First-principles data

With PET-MAD-S 1.6 (machine-learned potential), we obtain for Ca₃PF₃ (Pm3̄m, no. 221) a volume of 21.0 Å³/atom.